revTPSS predicts that hcp nickel (P6<sub>3</sub>/mmc, hexagonal) (collinear AFM, moments changing sign from one (11-20) plane to the next) (remark: doubtful: the average over energy may be far from the value at the Fermi level itself, and can even change the other way) has a near-Fermi-level density of states (DOS, window half-width ≈ 0.4 eV) of 2.118 states/eV per atom. PBEsol gives monoclinic GeRu<sub>5</sub>Si<sub>2</sub> (P2/m, monoclinic) (under biaxial strain of -1% in the (100) plane) (remark: doubtful: the average over energy may be far from the value at the Fermi level itself, and can even change the other way) a near-Fermi-level density of states (DOS, window half-width ≈ 0.4 eV) of 0.757 states/eV per atom. LDA gives rhombohedral Au<sub>4</sub>Y<sub>3</sub> (R-3, rhombohedral) a near-Fermi-level density of states (DOS, window half-width ≈ 0.4 eV) of 0.622 states/eV per atom. WC gives cubic platinum diselenide (Pa-3, cubic) (pressurized to 3 GPa) a near-Fermi-level density of states (DOS, window half-width ≈ 0.4 eV) of 0.566 states/eV per atom.